formula & space group & method & permittivity at 633 nm (ε1) & permittivity at 633 nm (ε2) \\
\hline
EuAg & Pnma, No. 62 & r2SCAN meta-GGA & -7.7 & 13 \\
La$_{5}$AgAl$_{4}$ & P4/mmm, No. 123 & r2SCAN meta-GGA & -6.7 & 23 \\
Sc$_{3}$Ta$_{2}$NbC$_{6}$ & C2/m, No. 12 & r2SCAN meta-GGA & 3.4 & 16 \\
Y$_{2}$Cu$_{2}$Ge$_{3}$ & Cmcm, No. 63 & r2SCAN meta-GGA & 8.5 & 19 \\
KPb(CO$_{3}$)$_{2}$ & C2/c, No. 15 & r2SCAN meta-GGA & 2.1 & 0.25 \\
MgBi$_{2}$ & C2/m, No. 12 & r²SCAN+rVV10 & -6.5 & 28 \\
Zr$_{4}$PtAu & P4/mcc, No. 124 & r2SCAN meta-GGA & -6.8 & 19 \\
Sr$_{2}$Cu$_{3}$AuSb$_{4}$ & P$\bar{4}$m2, No. 115 & r2SCAN meta-GGA & 9.9 & 9.8 \\
As3Se2 & R-3m & r²SCAN+rVV10 & 17 & 9.8 \\
Mg$_{5}$PdAg$_{6}$ & Immm, No. 71 & r2SCAN meta-GGA & -12 & 6.5 \\
Sr$_{2}$Zn$_{3}$Ga$_{5}$ & P$\bar{4}$m2, No. 115 & r2SCAN meta-GGA & -6.9 & 24 \\
Nb$_{2}$PtS$_{6}$ & C2/m, No. 12 & r²SCAN+rVV10 & 12 & 5.3 \\
ScZr$_{2}$Ru$_{5}$Si$_{2}$ & P4/mbm, No. 127 & r2SCAN meta-GGA & 11 & 25 \\
Y4AlGe8 & Pmm2 & r2SCAN meta-GGA & -6.8 & 22 \\
NiPdCuSb & F$\bar{4}$3m, No. 216 & r2SCAN meta-GGA & 2.3 & 8.2 \\
Dy$_{3}$Ni$_{6}$Si$_{2}$ & Im$\bar{3}$m, No. 229 & r2SCAN meta-GGA & -12 & 28 \\